Q: What does DFT-HSE06 give for Mgᵢ in cubic boron nitride (remark: a further charge may be stable; a lower state may be missing; this method missed its lab check)?
A: The highest thermodynamically stable charge state is 2 e and the lowest thermodynamically stable charge state is 0.00 e.